First-principles data

A pair made of a Ti substitutional on Hf and a Sc substitutional on Hf (Ti_{Hf}–Sc_{Hf}) in m-HfO₂ (charge 0, spin 1/2, about C1 symmetry, nucleus: O with 2 Hf at 2.04 to 2.05 Å and 1 Sc at 2.12 Å, 2.7 Å from the atom with the most spin) was studied in r2SCAN on HSE06 geometries (remark: a lower, rearranged state exists), where its eQV_zz/h at the ¹⁷O nucleus equals 1.32 MHz and its Voronoi atomic spin population ρ equals 0.080 electrons.

An O atom (neighbours Zn at 1.98 Å (which has 4 O), Zn at 1.99 Å (4 O), In at 2.20 Å (3 O), In at 2.30 Å (6 O); 5.43 Å from the defect) at an O vacancy holding one H (charge 0; as H on metal; the missing O was bonded to 2 Ga and 1 Zn; nearest metals Zn at 1.8 Å, Ga at 2.0 Å, Ga at 2.8 Å, Ga at 3.7 Å and Ga at 4.0 Å) in amorphous InGaZnO4 of low density (5.24 g/cm³) was studied in HSE06 on r2SCAN geometries (remark: a learned potential made the glass; this form is never the stable one in HSE06), where its s-projected atomic spin population (PAW sphere) equals 0.009 electrons and its p component of the local spin magnetization in the PAW sphere equals 0.056 electrons.

Zn on C's site in C (Fd-3m) (charge +1, spin 3/2, about Td symmetry, nucleus: C with 4 C at 1.54 to 1.55 Å, 2.54 Å from the atom with the most spin, mean of 12 alike) was studied in r2SCAN on HSE06 geometries (remark: in a test radical the isotropic part was over 25% off the all-electron value), where its ¹³C Fermi contact term a equals 2.09 MHz and its anisotropic ¹³C HFC A_aniso (A∥ = A_iso + 2A_aniso) equals -0.34 MHz.

Within TASK on r2SCAN geometries, InAlP₂ in the P-4m2 structure with 6.25% substitution of In by Zn (6.8×10²⁰ cm⁻³) (atomically ordered alloy, neutral dopants on a regular lattice, r2SCAN cell of the dopant-free crystal, SOC off) (remark: the same calculation in HSE06 missed its lab check) is found to have a conductivity effective mass of the undoped host with an equal hole concentration in jellium of 0.651 m_e and an unscreened ħω_p (undoped host, same hole concentration in jellium) of 1.20 eV.

a single CuInP₂S₆-type layer of CuBiP₂Se₆ (uniform polarization reversal at fixed lattice, starting with the dipole pointing up, s is the path length over all atoms) was studied in r2SCAN+rVV10 (remark: not checked against measurements), where its electrostatic potential difference at s = 0.33 Å (top vacuum minus bottom vacuum) equals 0.28 V, its electrostatic potential difference at s = 0.71 Å (top vacuum minus bottom vacuum) equals 0.23 V, its electrostatic potential difference at s = 1.01 Å (top vacuum minus bottom vacuum) equals 0.17 V, its electrostatic potential difference at s = 1.29 Å (top vacuum minus bottom vacuum) equals 0.13 V, its electrostatic potential difference at s = 1.79 Å (top vacuum minus bottom vacuum) equals 0.05 V and its electrostatic potential difference at s = 2.13 Å (top vacuum minus bottom vacuum) equals 0.00 V.

Within r2SCAN on r2SCAN+rVV10 geometries, an N atom (bonded to 2 C and Si) of intact adsorbed SiH3(NiPr2) on adsorbate-free W(110) (areal coverage of 0.88 per square nanometer) (remark: partly dissociated, with a bond stretched by over 18%; at best metastable, as a reacted form is lower) is found to have a Bader charge on N in the ground state of -1.55 e, a Bader charge on core-ionised N, counting the hole's positive charge of -1.33 e and an adsorbate Bader electron gain in the core-hole state (overstates charge transfer) of 0.55.

Ir migration by the vacancy mechanism in NiSi2 (Fm-3m) (starting from Ir on Si's site and a vacancy of Si, whose lowest pair has Ir moved to Ni's site) was studied in optB86b-vdW on r2SCAN geometries (remark: not checked against measurements; an upper bound; activation energies built on it missed their lab check), where its migration barrier in all three dimensions equals 1.33 eV and its E_saddle,max (solute hops) − E_min (solute–vacancy pair) equals 0.63 eV.

Within r²SCAN, an O atom (bonded to 3 In and 1 Ga; 2.65 Å from the defect) at an O vacancy holding one H (charge +1; as H on metal; the missing O was bonded to 3 In and 1 Ga; nearest metals In at 2.2 Å, In at 2.2 Å, In at 2.2 Å, Ga at 2.3 Å and Ga at 4.0 Å) in amorphous oxide of In and Ga in the atomic ratio 2:1 (remark: not checked against measurements; a learned potential made the glass; without the cell's charged background, about 0.2 eV higher per unit of positive charge; with the core hole its sign may differ) is found to have an initial-state oxygen 1s core-electron binding energy minus its mean value in the film without defects of 0.47 eV and an initial-state O 1s core-level shift (CLS) from the same atom's binding energy in the pristine structure of 0.20 eV.

The band of the antisymmetric C-H stretch of CH3 bonded to C (12 modes per cell) at the reacting site after the step O-H* + Hf(OiPr)4 → O-Hf(OiPr)3* + iPrOH on alpha-cristobalite SiO₂ (101) surface carrying 4.9 × 10¹⁴ single silanols/cm² (1.6 nm² surface cell) was studied in rev-vdW-DF2 (remark: not checked against measurements; the product may have lower forms), where its integrated IR absorption intensity per cell, polarised along the surface normal equals 65 km/mol.

Within LAK on r2SCAN geometries, a Zn atom (bonded to 4 O; 2.37 Å from the defect) at interstitial H (charge -1; as H on metal; nearest metals Zn at 1.6 Å, In at 1.8 Å, Zn at 2.4 Å, Zn at 2.9 Å and Zn at 3.1 Å) in amorphous In-Zn oxide (In:Zn = 1:2) (remark: such values missed their lab check; a learned potential made the glass; usually not the lowest form at this charge) is found to have an electric quadrupole interaction constant C_Q(⁶⁷Zn) of 16.8 MHz.

Within PBEsol ΔSCF on r2SCAN+rVV10 geometries, a surface Al atom (bonded to 5 O; 2.5 Å below the adsorbate-free surface's top heavy atom) beside reacted ZnEt2 (split into C2H5Zn (on O) and C2H5 (on Al)) on pristine surface of amorphous Al₂O₃ (areal coverage of 0.90 per square nanometer) (remark: its lab check passed, but had no case like this; one small patch, and a learned potential made the glass; its calibration, in a metal, may not carry over; other products may be lower) is found to have an Al 2p3/2 BE (vs. E_vac of the adsorbate-free surface, one-point calibration to experiment) of 80.25 eV.

loss of N(CH₃)₂ from surface-bound AlH(N(CH₃)₂), giving AlH* + N(CH₃)₂*, on Al/Ru-terminated RuAl(110) was studied in harmonic transition-state theory on RPBE//rev-vdW-DF2, where its base-10 logarithm of the forward reaction rate constant in s⁻¹ at 200 °C equals -6.0, its base-10 logarithm of the forward reaction rate constant in s⁻¹ at 300 °C equals -3.0, its base-10 logarithm of the forward reaction rate constant in s⁻¹ at 400 °C equals -0.9 and its log10 of the site-normalized backward rate constant in s⁻¹ at unit coverages, 300 °C equals 9.8.

Ce_Zn-doped Zn₂SnO₄ (P₄₁₂₂) at 6.25% site fraction, 1.5×10²¹ Ce/cm³ (dopants: neutral and periodic, site neighbors: 4 O, lattice: undoped r2SCAN, site symmetry: 2, SOC: off) was studied in r²SCAN (remark: not checked against measurements), where its doping-induced valence band edge shift (aligned at the host cores) equals -0.069 eV, its unfolded weight at the valence band edge E_v equals 94 %, its Ce share of the VB edge equals 0.3 %, its VBM spin splitting (minority − majority) equals 0.000 eV, its change in CBM energy due to doping, with the host atom cores as reference equals 0.081 eV and its spectral weight P_Km(k) of the conduction band edge state equals 90 %.

The N primary knock-on atom (PKA) in Si₂N₂O (sinoite (c < b < a), bonded to 3 Si, 200-atom model, 0 K, kick ~3° from [001], 63° from aiming at a bonded neighbour, trajectory line 0.2 Å from the N atom 4.8 Å ahead) was studied in r2SCAN molecular dynamics, where its max. PKA displacement (E_PKA = 35.7 eV) equals 2.16 Å, its max. PKA displacement (E_PKA = 42.8 eV) equals 2.23 Å, its max. PKA displacement (E_PKA = 51.4 eV) equals 2.40 Å, its max. PKA displacement (E_PKA = 56.3 eV) equals 3.02 Å and its max. PKA displacement (E_PKA = 61.6 eV) equals 3.80 Å.

the product complex of the gas-phase abstraction Al(N(CH3)2)3 + O → Al(CH3NCH2)(N(CH3)2)2 + OH (triplet spin state) was studied in ωB97X-D3(BJ), where its d(C–H) for the bond broken by the reaction equals 4.02 Å, its Mayer bond order of the reaction's scissile C–H bond equals 0.00, its separation of the oxygen and hydrogen atoms between which the reaction forms a bond equals 0.96 Å and its Mayer bond order (MBO) of the O–H bond created during the reaction equals 0.94.

the surface reaction CH₃NC(CH₃)O* + O* ⟶ CH₃C(O)NCH₂* + OH* on the Cu(111) slab was studied in RPBE//rev-vdW-DF2 (remark: not checked against measurements), where its ΔE of reaction with adsorbates at infinite separation equals 0.45 eV.

A surface Mo atom (bonded to 10 Mo, and to F and S of the adsorbate; level with the adsorbate-free surface's top heavy atom; one of 3 alike) beside reacted SF4 (split into S (on Mo) and 4 × F (on Mo)) on adsorbate-free Mo(110) (areal coverage of 0.89 per square nanometer) was studied in r2SCAN on r2SCAN+rVV10 geometries (remark: other products may be lower), where its Bader charge on Mo in the ground state equals 0.37 e, its Bader charge on core-ionised Mo, counting the hole's positive charge equals -0.06 e and its range (max − min) of Mo 3d5/2 shifts over like atoms in the initial-state approximation equals 0.12 eV.

Within PBEsol (partly with r2SCAN force constants) + T-matrix, an As substitutional on Ga (As_{Ga}) in hexagonal GaN (neutral charge state) (remark: not checked against measurements) is found to have a frequency of the lowest phonon-scattering resonance, sharp or broad, determined from scattering phase shifts of 3.3 THz.

Within HSE06, an Ag interstitial defect (Agᵢ) in LiNbO3-type LiTaO₃ (remark: a lower state may be missing; the carriers may be the host's own; a charge may not be stable; a further charge may be stable; this method missed its lab check) is found to have a maximum stable charge state, q_max of 5 e.

the triply charged cation [Cr(C₂H₈NO)(OH)(H₂O)₄]³⁺ in water (octahedral, quartet, ligand bound by 1 alcohol OH, protonated at amine N and coordinated alcohol O; ligand, in any protonation state: ethanolamine) was studied in B3LYP-D4/C-PCM with no outer waters, where its maximum harmonic vibrational wavenumber equals 3803 1/cm.

Mode I cleavage on (001) in tetragonal RuO₂ (P4₂/mnm) (rutile structure, cleaved between atomic layers 1.55 Å apart, both surfaces terminated by Ru and O) was studied in PBEsol on rescaled r2SCAN geometries (remark: not checked against measurements), where its relaxed work of separation W_sep in the 1×1 surface cell (both surfaces combined) equals 3.92 J m-2.

a shorted capacitor of wurtzite Al0.86B0.14N (0001) between Ta-ended TaN(111) electrodes (8 cation planes thick, ordered alloy with zigzag chains of the rarer cation, rock-salt TaN strained to fit the film, single domain) was studied in r2SCAN+rVV10 (remark: this method missed its lab check; an interface reacted; includes any change in the interface's bonding), where its change in electron Schottky barrier height on polarization reversal (P away from minus toward the electrode) equals -0.09 eV and its λ_eff equals -0.003 Å.

A Rh substitutional on Al (Rh_{Al}) in cubic AuAl₂ (Fm3̄m) was studied in optB86b-vdW on r2SCAN geometries (remark: not checked against measurements), where its Rh impurity formation energy, referenced to bulk Rh and bulk Al equals 1.06 eV.

Within HSE06 on r2SCAN geometries, an H atom (of a hydroxyl; nearest O at 0.968 and 2.60 Å; its O has In at 2.15 Å (which has 5 O), In at 2.16 Å (5 O), In at 2.33 Å (6 O)) at interstitial H (charge +1; as a hydroxyl; nearest metals In at 2.7 Å, In at 2.7 Å, In at 2.9 Å, Zn at 3.1 Å and In at 3.1 Å) in a-InGaZnO (In:Ga:Zn = 10:1:1) (remark: such values missed their lab check, which had only other elements; a learned potential made the glass) is found to have a ²H C_Q of 0.294 MHz and a η (EFG) of 0.04.